1. TaPt3S8, sheet: PET-OMAD-S (machine-learned potential) maximum phonon frequency at Γ (simulation cell) 343.2 cm⁻¹
2. LaCe2Ir9 (R3m, #160): PET-OMat-S (machine-learned potential) bulk elastic modulus 193 GPa